First-principles data

When the reaction Ga-O + HF → Ga-F + H-O of one molecule with one Ga-O bond in Ga2O3 in non-crystalline form (at one 1.84 Å bond picked for a low transition state, with the attacked Ga bonded to 4 O, and the leaving O to 3 Ga at angles of 94° and 118° to the bond) is calculated with r2SCAN on r2SCAN+rVV10 geometries (remark: the same calculation in r2SCAN+rVV10 missed its lab check on reaction energies; a learned potential made the glass; other bonds change too; the search is unsure in glasses with a metal; the attacked bond doesn't fully break), the ΔE_rxn (vs. free molecule + empty glass, negative = favourable) is -0.79 eV.
We ran r2SCAN on r2SCAN+rVV10 geometries on a C atom (bonded to 3 H and Si; one of 3 alike) of intact adsorbed SiMe3(OMe) on bare, unpassivated (001) surface of the C54 polymorph of TiSi2 (coverage 0.64 per nm²) (remark: the thin slab distorts; the surface is metastable, as it has a lower form; at best metastable, as a reacted form is lower; a bond of the surface opens; the hole is probably overscreened in this small cell) and found that its atoms-in-molecules (AIM) charge on C with the core vacancy present and its charge counted is -1.46 e and its screening electrons gained by the adsorbate with the core hole (Bader count, which overstates charge transfer) is 0.30.
When an O atom (bonded to 4 La at 2.27 to 2.55 Å; 4.4 Å from the defect's centre; 5.0 Å into the amorphous La2O3 from the interface) at an O vacancy (charge 0; 3.5 Å into the amorphous La2O3 from the interface) in a stack of amorphous La2O3 on an amorphous HfO2 substrate is calculated with r2SCAN ΔSCF on HSE06 geometries (remark: atoms' shifts narrowly missed their lab check; one small model of the interface; includes a wider rearrangement of the stack; atoms move off their sites; the atoms were relaxed in a higher electronic state), the O 1s XPS peak shift toward higher binding energy from the average position inside the amorphous La2O3 before the defect is introduced is -0.31 eV.
When gaseous Mn(C13H23)2 (C13H23 has SMILES C=C(C=C([CH2-])C(C)(C)C)C(C)(C)C) (from the crystal with space group C2/c, 4 formula units per primitive cell) is calculated with rev-vdW-DF2, the permanent electric dipole moment (μ) is 0.76 D and the mean bond length ⟨d(Mn–C)⟩ is 2.248 Å.
When the reaction Sr-O + H2 → Sr-H + H-O of one molecule with one Sr-O bond in SrTiO3 in non-crystalline form (at one 2.55 Å bond picked for a low transition state, with the attacked Sr bonded to 8 O, and the leaving O to 2 Ti and 2 Sr at angles of 99°, 118° and 155° to the bond) is calculated with r2SCAN+rVV10 (remark: a learned potential made the glass; other bonds change too), the zero-point contribution to the precursor-state energy (referenced to the gas-phase molecule and pristine glass) is 0.19 eV.
When polar orthorhombic (Pca21) Hf0.25Zr0.75O2 with Mg on 6.25% of the cation sites and compensating vacancies on 3.12% of the O sites (stress-free, one quasi-random Zr23Hf7Mg2O62 cell, single domain, axis 1 the long one and 3 along the polarization as counted from fluorite) is calculated with DFT-LDA (remark: not checked against measurements), the elastic stiffness coefficient c11 (Voigt notation) is 353 GPa, the elastic stiffness coefficient c22 (Voigt notation) is 386 GPa, the elastic stiffness coefficient c33 (Voigt notation) is 389 GPa, the elastic stiffness coefficient c23 (Voigt notation) is 137 GPa, the elastic stiffness coefficient c13 (Voigt notation) is 118 GPa and the elastic stiffness coefficient c12 (Voigt notation) is 152 GPa.
When osmium replacing aluminum in AlN2Ti (I41/amd, No. 141) (an ordered alloy) is calculated with PBEsol on r2SCAN geometries (remark: not checked against measurements), the dissolution energy of Os with elemental bulk Os and Al as reference states is 3.82 eV.
When the aqueous cleavage of the Hf-O bond of HfF3-OHf(OH)3 (a cluster model of HfO2) by HF2⁻ (3 further explicit waters, etchant at 1 mol/L, a path on which the metal first binds the new group) is calculated with PBE0-D3(BJ)/SMD//B3LYP-D4 (remark: this method missed its lab check; the metal has fewer neighbors than in many solids, so may react far more easily than its film; the metal may hold too few waters; ωB97M-V's barriers on metals are below measured ones; forms with a further bridge, which can be much lower, were left out), the overall free-energy barrier ΔG‡ (25 °C, largest climb from the reactants or any earlier minimum) is 60.0 kJ mol⁻¹ and the log10 of the Eyring rate constant per bond (s⁻¹) at 25 °C and 1 M etchant is 2.3.